{"formula": "MoWO6", "case": "two-dimensional structure", "xc": "r²SCAN", "remark": "doubtful", "electron affinity [eV]": 6.96}
{"formula": "Hf4ZrSe10", "case": "sheet, +3% biaxial strain in its plane", "xc": "HISS+SOC", "electron affinity [eV]": 4.74}
{"formula": "MoSnS4", "case": "two-dimensional structure, +1.6% biaxial strain in its plane", "xc": "LDA", "electron affinity [eV]": 6.06}
{"formula": "AmOBr", "case": "sheet, +2.25% biaxial strain in its plane", "xc": "HSE06", "remark": "doubtful", "electron affinity [eV]": 4.44}
{"formula": "MoWS3Se", "case": "two-dimensional structure, +1% uniaxial strain in its plane, at right angles to a shortest lattice vector", "xc": "WC", "remark": "doubtful", "electron affinity [eV]": 4.29}
{"formula": "WMoS3Te", "case": "sheet, +0.8% biaxial strain in its plane", "xc": "optB88-vdW", "remark": "doubtful", "electron affinity [eV]": 4.86}
{"formula": "AgAs2BiSe6", "case": "two-dimensional structure, on the lattice of AgP2BiSe6", "xc": "AM05", "remark": "doubtful", "electron affinity [eV]": 4.97}
{"formula": "Ge2Bi2Se5", "case": "sheet, +1% biaxial strain in its plane", "xc": "r²SCAN", "electron affinity [eV]": 4.90}
{"formula": "SnSe", "case": "two-dimensional structure", "xc": "PBEsol", "electron affinity [eV]": 3.51}
{"formula": "Sn2SeTe", "case": "sheet", "xc": "sX-LDA", "electron affinity [eV]": 3.58}
{"formula": "CrCoS2Br2", "case": "two-dimensional structure, -1% uniaxial strain along a shortest lattice vector", "xc": "PBEsol", "electron affinity [eV]": 5.49}
{"formula": "CdSnSe2", "case": "two-dimensional structure", "xc": "PBEsol", "remark": "doubtful", "electron affinity [eV]": 4.38}
{"formula": "TiCl3", "case": "two-dimensional structure", "xc": "r²SCAN+rVV10", "electron affinity [eV]": 5.16}
{"formula": "Sn2TiSe6", "case": "two-dimensional structure, +1% biaxial strain in its plane", "xc": "PBEsol", "electron affinity [eV]": 5.69}
{"formula": "GaB3N2P2", "case": "two-dimensional structure, +1% uniaxial strain in its plane, at right angles to a shortest lattice vector", "xc": "WC", "electron affinity [eV]": 3.48}
{"formula": "In2Sb2STe5", "case": "two-dimensional structure, on the lattice of Bi2Sb2STe5", "xc": "HSE06", "electron affinity [eV]": 4.97}
{"formula": "NbSe2Cl2", "case": "sheet, +2% uniaxial strain in its plane, at right angles to a shortest lattice vector, other dimensions held", "xc": "HLE17", "electron affinity [eV]": 5.50}
{"formula": "InSe", "case": "two-dimensional structure, +0.8% uniaxial strain along a shortest lattice vector", "xc": "PBEsol", "electron affinity [eV]": 4.39}
{"formula": "SnCdSeTe", "case": "two-dimensional structure, +2% biaxial strain in its plane", "xc": "LDA", "remark": "doubtful", "electron affinity [eV]": 4.67}
{"formula": "As2Se3", "case": "two-dimensional structure", "xc": "HSE06@PBE", "electron affinity [eV]": 4.22}
{"formula": "ScSbSe3", "case": "two-dimensional structure", "xc": "LDA", "remark": "doubtful", "electron affinity [eV]": 5.40}